Computed values

Ni (nickel) (Fm-3m), ferromagnetic
functional: RPBE
net spin moment: 0.66 μB per atom
experiment: saturation moment per atom 0.61 μB (fcc, 0 K)